compound  symmetry  method  result
Ba3MnNb2O9  P-3m1  r2SCAN+U shifted to the HSE06 gap  refractive index at long wavelengths 2.14; electronic permittivity 4.56; refractive index at 589 nm 2.20; birefringence at long wavelengths 0.021; birefringence at 589 nm 0.022; Abbe number 25
YScNi2B2C2  P4mm  r²SCAN  states at the Fermi level 0.17 per eV per atom